Calculated properties

With PBEsol, we obtain for a (110) superlattice of rock-salt MgO and ZnO (2 and 1 cation planes in turn, stress-free) (remark: not checked against measurements) a total energy referenced to 0.667 NaCl-type MgO plus 0.333 wurtzite-type ZnO of 61.0 meV per formula unit.